DFT results

Crystal & Space group & Functional & Formation energy from the elements [eV atom⁻¹] \\
\hline
Mn$_{31}$Si$_{12}$ & P321 & DFT (r2SCAN) & -0.24 \\
LiCrH$_4$ & I4$_1$/amd & DFT (r2SCAN) & -0.15 \\
KTbSnCl$_6$ & P$\bar{3}$1c & r2SCAN+rVV10 & -2.11 \\
ErPN$_2$ & P2$_1$/m & DFT (r2SCAN) & -1.38 \\
PbMo$_3$(BO$_3$)$_4$ & C2 & r2SCAN+U & -2.27 \\
CH$_6$N$_6$O$_5$ & P$\bar{1}$ & r2SCAN+rVV10 & -0.29 \\
Mg$_3$CoRh$_2$Sn$_3$ & P$\bar{6}$2m & DFT (r2SCAN) & -0.32 \\
Rb$_3$NbBr$_6$ & P2$_1$/c & r2SCAN+rVV10 & -1.60 \\